beta-manganese(IV) oxide, -1% biaxial strain in the (001) plane; LDA+U; net magnetic moment 0.0 μB/atom
titanium(III) bromide (TiBr₃), ultrathin sheet, +1.5% biaxial strain in its plane; MS2; net magnetic moment 0.2 μB/atom